Calculated properties

According to ωB97X-D3(BJ), the transition state of the gas-phase protolysis Ta((CH3)3CN)(N(CH3)2)3 + (CH3)2NNH2 → Ta(CH3N(CH3)NH)((CH3)3CN)(N(CH3)2)2 + HN(CH3)2 (singlet path) has a Ta-N distance (breaking bond) of 2.26 Å, a Ta-N Mayer bond order (breaking bond) of 0.54, a H-N distance (breaking bond) of 1.25 Å, a H-N Mayer bond order (breaking bond) of 0.51, a Ta-N distance (forming bond) of 2.36 Å and a Ta-N Mayer bond order (forming bond) of 0.65.